At the BEEF-vdW on rev-vdW-DF2 geometries level, an ordered monolayer of the phosphonic acid C6H7O3P (R-PO(OH)2 → RPO3H* + H*, R = phenyl, H* on a surface anion) on bare RuO2(110) (3.4 molecules per nm², 2 per cell) (remark: not checked against measurements; r2SCAN+rVV10's magnetism here may be an artefact; without spin, though the layer may be magnetic) shows a reaction energy per molecule (from the uncoated surface and the gas, negative if favourable) of -2.66 eV.